Within RPA@r2SCAN, SbScO$_3$ in R3m, no. 160 is found to have an enthalpy of formation of -2.58 eV/atom.
RbPbGeO$_3$F in P$\bar{6}$m2, no. 187 was studied in r2SCAN, where its enthalpy of formation equals -1.72 eV/atom.
the niobium chromium copper boride Nb$_4$CrCuB$_4$ in P4/m, no. 83 was studied in rev-vdW-DF2, where its enthalpy of formation equals -0.61 eV/atom.
Within HSEsol+SOC, the tantalum niobium boride TaNbB$_4$ in P6/mmm, no. 191 (remark: doubtful) is found to have a N(E) within ~0.4 eV of E$_F$ of 0.271 states/eV per atom.
Within PBEsol+DMFT, anti-CdI2-type dititanium monoxide (uniaxial strain ∥ [0001]: +1%) is found to have a highest long-lived on-site d-electron moment in the paramagnetic (PM) phase of 0.092 μ_B, a largest instantaneous d-electron local moment of 1.576 μ_B and a quasiparticle mass enhancement 1/Z of 1.226.
intermetallic UCo$_3$ in R$\bar{3}$m, no. 166 (+4.5% (0001) biaxial strain) was studied in r2SCAN, where its calculated bandgap equals 0.00 eV.
Within r2SCAN, HfPtSi in P-62m is found to have a ρ of 13.85 g/cm^3, a nearest-neighbor distance averaged over all atoms of 2.556 Å, a unit cell dimension a of 6.545 Å, a unit-cell edge length c of 3.894 Å and an average Hf-site bond length (15 nearest neighbors) of 3.033 Å.
Within PET-OMat-S (machine-learned potential), FeRh2S4 in P-1 is found to have an atomic volume of 16.2 Å³ per atom.